{"formula": "lithium and niobium co-doped GaN, rocksalt phase, at 16.7% and 16.7% of the cation sites, respectively", "case": "stress-free, one quasi-random Ga32Li8Nb8N48 cell", "xc": "r²SCAN+rVV10", "effective coordination number of N": 5.5, "mean bond length of N [Å]": 2.108}
{"formula": "ZnO", "case": "Pb_Zn, neutral, 1e20 defects/cm³", "xc": "HSE06 (partly with r²SCAN force constants) + T-matrix and Boltzmann transport", "remark": "the same calculation in r2SCAN missed its lab check; the longest shear waves are probably too slow", "mean phonon-defect scattering rate from the force-constant change alone (0.5 THz) [ns⁻¹]": 0.10, "mean phonon-defect scattering rate from the force-constant change alone (1 THz) [ns⁻¹]": 1.9}
{"formula": "reaction PtCl2(CO)2* → PtCl2(CO)* + CO* on Si-terminated PtSi(011) (axes b < a < c) precovered with 15.8 Si per nm²", "case": "1.58 nm² cell", "xc": "harmonic transition-state theory on optB88-vdW//rev-vdW-DF2", "remark": "the same calculation in rev-vdW-DF2 missed its lab check on clean surfaces' barriers; the surface itself rearranges; an adsorbed state may be short-lived; the search may have missed a lower arrangement of the layer; only an estimate, as no saddle converged; may be too fast, as any rise to the separated fragments isn't counted", "log10 of the forward rate constant in s⁻¹ (200 °C)": 9.4, "log10 of the forward rate constant in s⁻¹ (300 °C)": 10.3, "log10 of the forward rate constant in s⁻¹ (400 °C)": 11.0}
{"formula": "amorphous InGaZnO_x (In/Ga/Zn molar ratio 3/2/1)", "case": "O atom (bonded to 3 In and 1 Zn; 3.39 Å from the defect) at an O vacancy holding one H (charge +1; as H on metal; the missing O was bonded to 4 In; nearest metals In at 2.0 Å, In at 2.2 Å, In at 2.2 Å, In at 2.3 Å and Ga at 3.3 Å)", "xc": "LAK on r²SCAN geometries", "remark": "such values missed their lab check; a learned potential made the glass; the sign means little, as η is near 1", "quadrupole coupling C_Q of ¹⁷O [MHz]": -1.13}
{"formula": "acetone adsorbed on Si(111), with one H on each top Si atom", "case": "coverage 0.87 per nm², reacted: C3H7O (with H from the surface, on Si)", "xc": "r²SCAN+rVV10", "remark": "not checked against measurements; other products may be lower", "reactive adsorption energy from the gas (negative if exothermic) [eV]": -1.67}
{"formula": "H/Ge(110) at a coverage of one H on every top-layer Ge atom", "case": "etch step (*Ge)(*GeH)2Ge• + CHF3(g) → (*Ge)(*GeH)2GeF + CHF2(g) (the dangling bond taking F from CHF3), 1.36 nm² cell", "xc": "r²SCAN+rVV10", "remark": "its k-points omit Γ, so the gap may be too wide", "lowest unoccupied level of the slab (after the step, with any gaseous product gone, relative to vacuum) [eV]": -3.05}
{"formula": "ligand dissociation step on Rh(100) (SiHOC(CF3)(CHC(CF3)(O))* → hfac* + SiH*)", "case": "hfac: hexafluoroacetylacetonate", "xc": "harmonic transition-state theory on RPBE//rev-vdW-DF2", "log10 of the forward rate constant in s⁻¹ (200 °C)": 10.4, "log10 of the forward rate constant in s⁻¹ (300 °C)": 10.8, "log10 of the forward rate constant in s⁻¹ (400 °C)": 11.1, "log10 of the backward rate constant in s⁻¹ (300 °C, per site at unit coverages)": 5.3}
{"formula": "silanol-terminated SiO2(101) in the α-cristobalite structure, α_OH = 4.9 OH/nm² (single silanols only)", "case": "reaction O-SnMe(NMe2)2* + O3 → O-Sn(NMe2)2(OOOMe)* (oxidant's insertion; following O-H* + SnMe(NMe2)3 → O-SnMe(NMe2)2* + HNMe2; the grafted Sn is bonded to one O of the surface), 1.63 nm² cell", "xc": "rev-vdW-DF2//r²SCAN+rVV10", "remark": "not checked against measurements; a spin crossing wasn't calculated; a structure isn't fully relaxed; its electronic state is in doubt; one determinant describes ozone poorly", "transition-state energy (relative to the separated reactants) [eV]": 0.07, "reverse barrier [eV]": 2.22}
{"formula": "bare (0001)-oriented Ru", "case": "band of the bend of CH bonded to two C and Ru (mixed with the bend of CH bonded to two C; skeletal bend at CH bonded to two C and Ru; the 5th highest in wavenumber of 6 such; 2 modes per cell) at the reacting site before the step C5H5* + H* → CpH (earlier: CpH dissociates at a bond to H), 1.0 nm² cell", "xc": "PBEsol", "remark": "not checked against measurements", "infrared intensity (per cell, field normal to the surface) [km/mol]": 8.8}
{"formula": "gaseous TeMe(NiPr2)", "case": "name: (diisopropylamido)(methyl)tellurium", "xc": "ωB97X-D3(BJ)", "zero-point energy [eV]": 6.335}
{"formula": "Zr diffusion in bulk Cu", "xc": "PBEsol", "remark": "the same calculation in r2SCAN missed its lab check", "activation energy including any defect formation [eV]": 1.67}
{"formula": "a single O adatom on Ag(110)", "xc": "transition-state theory on PBEsol with r²SCAN+rVV10's prefactor", "remark": "the same calculation in r2SCAN+rVV10 missed its lab check on barriers", "rate per path of hopping in the second easiest direction (25 °C) [s⁻¹]": 21000, "rate per path of hopping in the second easiest direction (100 °C) [s⁻¹]": 790000, "rate per path of hopping in the second easiest direction (250 °C) [s⁻¹]": 4.9e+07, "rate per path of hopping in the second easiest direction (400 °C) [s⁻¹]": 4.8e+08}
{"formula": "α-Al2O3", "case": "C_Al–F_O, charge +1, spin 1/2, about C1 symmetry, nucleus: O with 1 C at 1.40 Å and 3 Al at 1.98 to 2.19 Å, 1.4 Å from the atom with the most spin", "xc": "r²SCAN on HSE06 geometries", "quadrupole coupling eQVzz/h of ¹⁷O [MHz]": -8.99, "net spin on the atom (in its Voronoi cell) [electrons]": 0.062}
{"formula": "monoclinic ZrO2", "sg": "P2_1/c", "case": "Cl_O–V_O, charge +2, spin 1/2, on the O site with 3 Zr at a mean 2.09 Å and the O site with 3 Zr at a mean 2.09 Å, about C1 symmetry, nucleus: O with 3 Zr at 2.10 to 2.14 Å, 4.71 Å from the atom with the most spin", "xc": "r²SCAN on HSE06 geometries", "quadrupole coupling eQVzz/h of ¹⁷O [MHz]": 0.63, "net spin on the atom (in its Voronoi cell) [electrons]": 0.041}
{"formula": "bare NiAl(110)", "case": "ordered monolayer of the thiol C2H6S (R-SH → RS* + ½ H2, R = ethyl), 4.33 molecules per nm², 1 per cell", "xc": "r²SCAN+rVV10 on rev-vdW-DF2 geometries", "remark": "this kind of calculation missed its lab check; such changes were mostly too negative", "change in work function on coating [eV]": -1.33}
{"formula": "amorphous InGaZnO_x (In/Ga/Zn molar ratio 4/2/3)", "case": "Ga atom (bonded to 4 O; 3.26 Å from the defect) at an O vacancy with one H 2.8 Å away (charge -1; as H on metal; the missing O was bonded to 3 In; the metals nearest to the vacant site are In at 1.9 Å, In at 2.0 Å, In at 2.5 Å, In at 3.1 Å and In at 3.2 Å)", "xc": "r2SCAN", "remark": "not checked against measurements; a learned potential made the glass; metals trap two of the electrons, and in HSE06 such forms are almost never as stable as charge +1; without the cell's charged background, about 0.2 eV higher per unit of positive charge; with the core hole its sign may differ", "initial-state Ga 1s binding-energy shift (relative to its element's mean in the defect-free film) [eV]": 0.16, "initial-state Ga 1s binding-energy shift (relative to the same atom without the defect) [eV]": -0.14}